* Ge(111), with one H on each top Ge atom, etch step (*Ge)SiCl3 → *GeCl + SiCl2(g) (SiCl2 leaving), 1.25 nm² cell: HSE06-D3(BJ)//r²SCAN+rVV10 (remark: its k-points omit Γ, so the gap may be too wide; the saddle covers only part of the step) calculated gap of the thin slab with its surface states (at the transition state) 1.63 eV
* α-cristobalite SiO2(101) with 4.9 single silanols per nm², reaction O-AlMe2* + H2O2 → O-AlMe(OMe)* + H2O (oxidant's insertion; following O-H* + AlMe3 → O-AlMe2* + CH4; the grafted Al is bonded to one O and one OH of the surface), 1.63 nm² cell: r²SCAN+rVV10 calculated gap of the thin slab with its surface states (before the step) 5.11 eV, calculated gap of the thin slab with its surface states (after the step, with any gaseous product gone) 5.30 eV
* H-terminated Si(110) (one H per surface Si atom), etch step (*Si)(*SiH)SiBr2 + HBr(g) → (*Si)SiBr3 + *SiH2 (HBr breaking the Si-Si chain bond; once the site has reacted with 1 HBr), supercell cross-section 1.25 nm²: HSE06-D3(BJ)//r²SCAN+rVV10 (remark: its k-points omit Γ, so the gap may be too wide) calculated gap of the thin slab with its surface states (before the step) 2.43 eV, highest occupied level of the slab (before the step, relative to vacuum) -5.82 eV, lowest unoccupied level of the slab (before the step, relative to vacuum) -3.39 eV, calculated gap of the thin slab with its surface states (at the transition state) 1.92 eV, calculated gap of the thin slab with its surface states (with the products adsorbed) 1.73 eV